DFT results

- Ca2Zn3S4Se (#119): PBEsol (remark: doubtful) hole effective mass (harmonic mean over directions) 0.860 mₑ